Rh6ScC2Te2 (space group Pm) was studied in PET-OMAD-S (machine-learned potential), where its GH equals 30.17 GPa, its Young's modulus E in the Hill approximation equals 84.42 GPa, its νH equals 0.399, its polycrystalline P-wave velocity equals 4.376 km s⁻¹, its polycrystalline transverse sound velocity equals 1.792 km s⁻¹ and its θD from elastic constants equals 244.2 K.
NiGe (space group Pm-3m) was studied in PET-OMAD-S (machine-learned potential), where its GH equals 1.72 GPa, its Young's modulus E in the Hill approximation equals 5.14 GPa, its elastic stiffness coefficient c11 equals 144.5 GPa, its elastic stiffness coefficient c12 equals 138.1 GPa and its elastic stiffness coefficient c44 equals 1.11 GPa.
HfCs2I6 (space group Fm-3m) was studied in MACE-MPA-0 (machine-learned potential), where its GH equals 3.19 GPa, its Young's modulus E in the Hill approximation equals 8.19 GPa, its elastic stiffness coefficient c11 equals 8.84 GPa, its elastic stiffness coefficient c12 equals 5.06 GPa, its elastic stiffness coefficient c44 equals 4.53 GPa and its νH equals 0.284.
Within MACE-MPA-0 (machine-learned potential), Ag2CuAl (space group P4/mmm) is found to have a GH of 33.67 GPa, a Young's modulus E in the Hill approximation of 90.88 GPa, an elastic stiffness coefficient c11 of 131.1 GPa, an elastic stiffness coefficient c12 of 88.01 GPa, an elastic stiffness coefficient c13 of 88.83 GPa and an elastic stiffness coefficient c33 of 114.1 GPa.
GaSc3N4 (space group Pmmm) (in the Sc3InN4 lattice) was studied in r²SCAN+rVV10, where its GH equals 115.0 GPa, its Young's modulus E in the Hill approximation equals 279.1 GPa, its νH equals 0.214, its polycrystalline P-wave velocity equals 8.241 km s⁻¹ and its polycrystalline transverse sound velocity equals 4.971 km s⁻¹.
Within DFT-PBE, Cd2SSe (space group P3m1) is found to have a GH of 15.64 GPa, a Young's modulus E in the Hill approximation of 42.38 GPa, an elastic stiffness coefficient c11 of 70.82 GPa, an elastic stiffness coefficient c12 of 40.44 GPa and an elastic stiffness coefficient c13 of 34.10 GPa.
Within PET-MAD-S 1.6 (machine-learned potential), WGeO4 (space group Cmmm) is found to have a GH of 142.2 GPa, a Young's modulus E in the Hill approximation of 361.8 GPa, a νH of 0.272, a polycrystalline P-wave velocity of 7.228 km s⁻¹, a polycrystalline transverse sound velocity of 4.043 km s⁻¹ and a θD from elastic constants of 617.9 K.
cubic ZrPbO3 was studied in DFT-PBEsol, where its GH equals 82.71 GPa, its Young's modulus E in the Hill approximation equals 213.2 GPa, its elastic stiffness coefficient c11 equals 324.0 GPa, its elastic stiffness coefficient c12 equals 90.90 GPa and its elastic stiffness coefficient c44 equals 65.56 GPa. Measurements on it find a C11 of 180 GPa (cubic perovskite, single crystal, paraelectric phase, just above Tc, slightly clamped, Brillouin light scattering) and a C44 of 62.6 GPa (cubic perovskite, single crystal, paraelectric phase, close to the antiferroelectric transition temperature, Brillouin light scattering).
Within DFT-PBE, SnGe4Si (space group P3m1) (remark: doubtful) is found to have a GH of 22.50 GPa, a Young's modulus E in the Hill approximation of 59.66 GPa, an elastic stiffness coefficient c11 of 86.82 GPa, an elastic stiffness coefficient c12 of 58.66 GPa, an elastic stiffness coefficient c13 of 23.59 GPa and an elastic stiffness coefficient c33 of 128.2 GPa.
PdPtRb4C4 (space group P-3m1) was studied in PET-OMat-S (machine-learned potential), where its GH equals 15.49 GPa, its Young's modulus E in the Hill approximation equals 40.38 GPa, its elastic stiffness coefficient c11 equals 37.17 GPa, its elastic stiffness coefficient c12 equals 17.40 GPa, its elastic stiffness coefficient c13 equals 6.43 GPa and its elastic stiffness coefficient c33 equals 250.9 GPa.
Within EAM (force field), NiPt2Fe (space group P-6m2) is found to have a GH of 46.60 GPa, a Young's modulus E in the Hill approximation of 130.3 GPa, an elastic stiffness coefficient c11 of 293.5 GPa, an elastic stiffness coefficient c12 of 212.2 GPa, an elastic stiffness coefficient c13 of 159.9 GPa and an elastic stiffness coefficient c33 of 280.3 GPa.
MoZrS4 (space group P-6m2) was studied in GFN1-xTB (tight binding) (remark: doubtful: it relaxed to a cell whose proportions differ from the given one's by over 8%), where its GH equals 20.36 GPa, its Young's modulus E in the Hill approximation equals 54.16 GPa, its elastic stiffness coefficient c11 equals 128.3 GPa, its elastic stiffness coefficient c12 equals 54.98 GPa and its elastic stiffness coefficient c13 equals 16.87 GPa.